First-principles data

compound & space group & case & functional & remark & result \\
\hline
trigonal ordered Sn₀.₀₆₂₅Ge₀.₇₅Si₀.₁₈₇₅ & P3m1 & neutral vacant Ge site (site 5 of 12), simulation box of 64 atoms & r²SCAN & doubtful & total spin moment ms of the cell 0.222 Bohr magnetons; largest local magnetic moment (spin contribution) 0.062 Bohr magnetons \\
orthorhombic ordered In₀.₆Ga₀.₄P & Imm2 & neutral antisite Ga on the P sublattice (site 1 of 3), simulation box of 30 atoms & r2SCAN+D3(BJ)-ATM & doubtful & total spin moment ms of the cell 0.346 Bohr magnetons; largest local magnetic moment (spin contribution) 0.053 Bohr magnetons \\
KYIn2Br6 & R3 & neutral Y-on-In antisite (site 1 of 2), 30-atom cell & PBEsol+SOC & doubtful & total spin moment ms of the cell 1.993 Bohr magnetons; largest local magnetic moment (spin contribution) 0.490 Bohr magnetons; maximum on-site orbital magnetic moment (absolute value) 0.017 Bohr magnetons \\
V2WMoTe8 & P3m1 & neutral Te vacancy (site 7 of 8), 48-atom cell & SCAN+rVV10 & doubtful: the moment doesn't fit the electron count, so bands are partly filled on this k-mesh & total spin moment ms of the cell 7.546 Bohr magnetons; largest local magnetic moment (spin contribution) 1.715 Bohr magnetons \\
ZnBi2O4 & C2/m & Ge substituting for Bi, 1 in 8 & GGA-PBEsol & - & total spin moment ms of the cell 1 Bohr magnetons; largest local magnetic moment (spin contribution) 0.155 Bohr magnetons \\
monoclinic BaMg₂MnSe₄ & P2₁/m & neutral vacant Mn site, simulation box of 32 atoms & r²SCAN & doubtful: the moment doesn't fit the electron count, so bands are partly filled on this k-mesh & total spin moment ms of the cell 4.255 Bohr magnetons; largest local magnetic moment (spin contribution) 4.025 Bohr magnetons \\
rhombohedral CdPbO₃ & R-3 & P atom occupying an O lattice site, 1-in-18 replacement & r2SCAN+rVV10 & - & total spin moment ms of the cell 1.04 Bohr magnetons; largest local magnetic moment (spin contribution) 0.553 Bohr magnetons \\
rhombohedral Sb₄Te₃ & R-3m & Mn atom occupying a Sb lattice site (site 4 of 4), doped with 12.5% manganese & rVV10 & doubtful: the moment doesn't fit the electron count, so bands are partly filled on this k-mesh & total spin moment ms of the cell 4.379 Bohr magnetons; largest local magnetic moment (spin contribution) 4.070 Bohr magnetons \\
rhombohedral indium monoselenide & - & Pt atom occupying an In lattice site (site 2 of 2), 1-in-14 replacement & GAM & - & total spin moment ms of the cell 1 Bohr magnetons; largest local magnetic moment (spin contribution) 0.385 Bohr magnetons \\
monoclinic ordered Mg₀.₄Cd₀.₆Te & Cm & vanadium atom occupying a Cd lattice site (site 1 of 2), 1-in-9 replacement & GGA-PBEsol & - & total spin moment ms of the cell 3 Bohr magnetons; largest local magnetic moment (spin contribution) 2.531 Bohr magnetons \\
triclinic Mg₂VI₆ & P-1 & S atom occupying an I lattice site (next to 3 Mg), 1-in-24 replacement & DFT-LDA & - & total spin moment ms of the cell 11 Bohr magnetons; largest local magnetic moment (spin contribution) 2.645 Bohr magnetons \\
triclinic Rb₄CuSi₂O₇ & P-1 & neutral vacant O site (site 3 of 4), simulation box of 28 atoms & optPBE-vdW & - & total spin moment ms of the cell 2.001 Bohr magnetons; largest local magnetic moment (spin contribution) 0.529 Bohr magnetons \\
hexagonal MnAl₅ & P-62m & neutral O interstitial defect, simulation box of 36 atoms & DFT-LDA & doubtful: the moment doesn't fit the electron count, so bands are partly filled on this k-mesh & total spin moment ms of the cell 0.741 Bohr magnetons; largest local magnetic moment (spin contribution) 1.392 Bohr magnetons \\
tetragonal strontium orthostannate (Sr₂SnO₄) & P4₂/ncm & P atom occupying an O lattice site (site 1 of 3), 1-in-16 replacement & SOGGA11 & doubtful & total spin moment ms of the cell 0.000 Bohr magnetons; largest local magnetic moment (spin contribution) 0.000 Bohr magnetons \\
X2 phase yttrium orthosilicate & - & Pb atom occupying an Y lattice site (6-fold site), 1-in-8 replacement & optB88-vdW & - & total spin moment ms of the cell 0.999 Bohr magnetons; largest local magnetic moment (spin contribution) 0.246 Bohr magnetons \\
trigonal InAl₃PAs₃ & P3m1 & neutral vacant As site (site 4 of 6), simulation box of 48 atoms & r2SCAN+D3(BJ)-ATM & doubtful & total spin moment ms of the cell 0.333 Bohr magnetons; largest local magnetic moment (spin contribution) 0.044 Bohr magnetons \\
cubic BaF2 & Fm-3m & neutral H interstitial, 24-atom cell & GGA-PBEsol & - & total spin moment ms of the cell 1 Bohr magnetons; largest local magnetic moment (spin contribution) 0.810 Bohr magnetons \\
triclinic HgZnC₄N₄Se₄ & P1 & neutral vacant N site, simulation box of 28 atoms & MGGAC & - & total spin moment ms of the cell 0.994 Bohr magnetons; largest local magnetic moment (spin contribution) 0.405 Bohr magnetons \\
cubic Co₇Si & Fm-3m & Sb atom occupying a Si lattice site, 1-in-4 replacement & GGA-PBEsol & doubtful & total spin moment ms of the cell 36.63 Bohr magnetons \\
orthorhombic Al₄TiGeO₁₀ & Amm2 & neutral vacant Al site (site 2 of 2), simulation box of 48 atoms & GGA-PBEsol & - & total spin moment ms of the cell 3 Bohr magnetons; largest local magnetic moment (spin contribution) 0.547 Bohr magnetons \\
cubic perovskite barium zirconate & - & Si atom occupying an O lattice site, doped with 8.33% silicon & GGA-PBEsol & - & total spin moment ms of the cell 2 Bohr magnetons; largest local magnetic moment (spin contribution) 0.748 Bohr magnetons \\
CsPbBr3 & R-3c & Ga substituting for Pb, 1 in 6 & DFT-LDA & doubtful: the moment doesn't fit the electron count, so bands are partly filled on this k-mesh & total spin moment ms of the cell 0.532 Bohr magnetons; largest local magnetic moment (spin contribution) 0.150 Bohr magnetons \\
gahnite (zinc aluminate) & - & Cd atom occupying an Al lattice site, 1-in-16 replacement & GGA-PBEsol & - & total spin moment ms of the cell 1 Bohr magnetons; largest local magnetic moment (spin contribution) 0.120 Bohr magnetons \\
ferroelectric LiNbO3 & R3c & As substituting for Li, 1 in 8 & optB88-vdW & doubtful & total spin moment ms of the cell 0.001 Bohr magnetons \\